GeSi$_{6}$C$_{7}$ (space group #119) (cell parameters taken from SnSi$_{6}$C$_{7}$) was studied in mBJ, where its theoretical smallest direct gap equals 2.440 eV.
KGeSb (space group #156) was studied in MACE-MPA-0 (machine-learned potential), where its lowest optical phonon at the zone centre (negative if imaginary) equals 79.53 cm⁻¹.
Within PBEsol, ordered PbGe$_{0.5}$Sn$_{0.5}$ (space group #25) (remark: without LO-TO splitting) is found to have a top optical phonon of 191 cm⁻¹.
Within r2SCAN, TiAg$_{2}$Ga (space group #194) is found to have an energy of formation of 0.07 eV per atom.